r2SCAN+rVV10 run on single W adatom on Al(111) with Sn in a quarter of its top layer (remark: this method missed its lab check on metal adatoms; the added element's arrangement is assumed; one such structure, met by chance) finished: ΔE_ads relative to the free atom, after incorporation into or rearrangement of the surface = -7.804 eV